Calculated properties

Ti₅Ta (P6̄2m, no. 189), +2.4% [0001] uniaxial strain by r2SCAN → V/N 17.7 Å3/atom